Simulation summary

LuAu4 (I4/m) was studied in PBEsol + SOC, where its a-axis resistivity at 300 K equals 11 μΩ·cm and its c-axis resistivity at 300 K equals 10 μΩ·cm. Within r2SCAN+U, Ba2SrFe2O6 (I4/mmm) is found to have an rms displacement of O along c at 298 K of 0.090 Å and a 298 K rms displacement ⟨u_⊥c²⟩^(1/2) of oxygen atoms of 0.083 Å. Within DFT-r2SCAN, BiRuTe (P21/c) (at T = 300 K) is found to have a cubic force at classical thermal amplitudes (% of harmonic) of 14, a percentage share of four-phonon interactions in the scattering of heat-conducting phonons of 2 and a tunnelling contribution as a percentage of thermal conductivity of 1. Within DFT-r2SCAN, TlAsF6 (thallium hexafluoroarsenate) (R-3) is found to have a Tl root mean square displacement (1D RMSD) at 0 K of 0.048 Å, an As root mean square displacement (1D RMSD) at 0 K of 0.045 Å and a F root mean square displacement (1D RMSD) at 0 K of 0.075 Å.